Simulation summary

monoclinic ZrVSe4 (#7), -2.4% biaxial strain in the (001) plane
functional: PBEsol
cell parameter a: 6.085 Å
unit-cell edge length b: 6.169 Å
c-axis length: 6.687 Å
theoretical density: 6.139 g cm⁻³
average nearest-neighbour interatomic distance: 2.500 Å
minimum distance from Se to its nearest neighbors: 2.383 Å